Within r2SCAN+rVV10, Ca4PbTeSe4 [I4/m] is found to have a mean atomic volume of 27.8 Å^3/atom.
TiAlB4 [P6/mmm] (2 + 2 superlattice) was studied in DFT (LDA), where its formation enthalpy equals -0.57 eV atom⁻¹.
Ba2LiCu [P4/mmm] was studied in DFT (r2SCAN) (remark: doubtful), where its average Fermi velocity equals 3.413 10⁵ m/s.
ordered Sr0.5Ca0.5Cu2Si2 [Cmmm] was studied in DFT (PBEsol), where its aggregate compressional wave velocity VP equals 6.000 km s⁻¹, its transverse elastic wave velocity in the polycrystal equals 3.499 km s⁻¹ and its θD from elastic constants equals 455.3 K.
Within AM05, TaHfWMo [F-43m] is found to have an electronic DOS in a window of about ±0.2 eV centered on the Fermi energy of 1.112 states/eV per atom and an average Fermi velocity of 5.688 10⁵ m/s.
Rb2ZrCl4Br2 [I4/m] was studied in PET-OMat-S+D3(BJ) (machine-learned potential), where its mean atomic volume equals 30.9 Å^3/atom.
Ta2Ru [P4/mmm] was studied in DFT (PBEsol), where its lowest zone-center optical phonon frequency (negative if imaginary) equals 79.38 cm-1.
SrScSb [P4/nmm] was studied in DFT (PBEsol) (remark: without LO-TO splitting), where its highest optical phonon frequency at Γ equals 228 cm-1.
HfPd2Al [P63/mmc] was studied in M06-SX (remark: doubtful: it includes the strain energy of another functional's geometry), where its ΔE relative to Fm-3m equals 3.60 meV atom⁻¹.
Cs2TiF6 [Fm-3m] was studied in hybrid DFT (HSE06), where its theoretical smallest valence-to-conduction band gap at the same k-point equals 7.360 eV and its median optical transition energy equals 14.82 eV.
Within DFT (r2SCAN), CsGaF4 [P4/mmm] is found to have a theoretical energy band gap of 6.42 eV.
MgV2Rh3 [P4/mmm] (on the lattice of MgTi2Rh3) was studied in DFT (PBEsol), where its electronic DOS in a window of about ±0.2 eV centered on the Fermi energy equals 1.232 states/eV per atom, its electron spin polarization in an energy window around EF equals 46.85 %, its largest on-site spin moment equals 0.877 μ_B, its orientationally averaged unscreened plasma frequency equals 3.399 eV, its ωp (basal plane) equals 3.937 eV and its bare c-axis plasma frequency ωp,c equals 1.912 eV.
Within PBEsol+D3(BJ), ordered Mg1.75Zn0.25Sn [P-43m] is found to have a B0 of 49 GPa.
SiF4 [I-43m] (at 6 GPa) was studied in HSE06+BSE, where its lowest direct exciton binding energy equals 2.799 eV, its photon energy of the first optically allowed exciton resonance equals 8.963 eV and its n at 589 nm including e–h interaction equals 1.427.
Within hybrid DFT (HSE06), AuCuIn2O4 [P-6m2] (at 4 GPa) (remark: without LO-TO splitting) is found to have a highest optical phonon frequency at Γ of 736 cm-1.
GeSi6C [R3m] (+2.4% uniaxial strain along [1-100]) was studied in DFT (LDA), where its electronic DOS in a window of about ±0.2 eV centered on the Fermi energy equals 0.037 states/eV per atom, its energy difference ΔE with respect to the unstrained lattice equals 5.055 meV atom⁻¹ and its uniaxial stress (+ tensile, − compressive) equals 3.829 GPa.